{"formula": "rutile GeO2", "case": "pair made of Sb at the Ge position and Si at the Ge position, charge +1, atom: Sb with 6 O at 1.95 to 1.96 Å, part of the defect", "xc": "r2SCAN ΔSCF", "remark": "such values missed their lab check, which had only other elements", "ΔE_B(Sb 3d) relative to Sb_Ge (q = +1) [eV]": 0.02, "Sb 3d initial-state CLS vs. Sb_Ge (q = +1) [eV]": 0.02, "final-state screening term in ΔE_B(Sb 3d) relative to Sb_Ge(q = +1) [eV]": 0.00}
{"formula": "zinc-blende GaSb", "sg": "F-43m", "case": "Be at the Ga position, charge -1, atom: Sb with 1 Be at 2.48 Å and 3 Ga at 2.65 Å, 2.5 Å from the defect", "xc": "r2SCAN ΔSCF", "remark": "such values missed their lab check, which had only other elements; one k-point can split like atoms by about 0.3 eV", "change in antimony 3d binding energy from its perfect-crystal value [eV]": -0.36, "initial-state component of the antimony 3d XPS chemical shift, referenced to the defect-free host [eV]": -0.39, "final-state term of the Sb 3d CLS (referenced to the defect-free bulk) [eV]": 0.03}